Calculations on a (001) film of CaInF6 (about 13 Å thick) with hybrid DFT (HSE06) yield a density of states within about 0.2 eV of the Fermi level of 1.444 states/eV per atom.
Calculations on Pt8Sb [I4/mmm] with OFR2 yield a density of states within about 0.2 eV of the Fermi level of 1.052 states/eV per atom.
With rVV10, we obtain for a 2D sheet of titanium ditelluride [P6₃mc] (thickness of 2 layers) a density of states within about 0.2 eV of the Fermi level of 0.503 states/eV per atom.
With DFT (r2SCAN), we obtain for the (100) surface of rutile CrO2 [P42/mnm] (4.4 Å film) a density of states within about 0.2 eV of the Fermi level of 0.201 states/eV per atom, a spin polarisation near the Fermi level of 100 % and a largest spin moment on one atom of 2.239 μB.
Calculations on Sc₂Cu₂Zn₃(100) [C2/m] (4.2 Å slab) with DFT (PBEsol) yield a density of states within about 0.2 eV of the Fermi level of 0.767 states/eV per atom.
With BEEF-vdW, we obtain for ordered SrMg₀.₈Zn₀.₂ [P4/mmm] a density of states within about 0.2 eV of the Fermi level of 0.831 states/eV per atom.
With mBEEF, we obtain for La₂AgSi [P2₁/m] a density of states within about 0.2 eV of the Fermi level of 1.006 states/eV per atom.
Calculations on a (001) slab of ErTiGe (≈8 Å thick, Er → Gd substitution at the outermost Er sites) with DFT (PBEsol) yield a density of states within about 0.2 eV of the Fermi level of 0.786 states/eV per atom, a spin polarisation near the Fermi level of 25.13 % and a largest spin moment on one atom of 6.957 μB.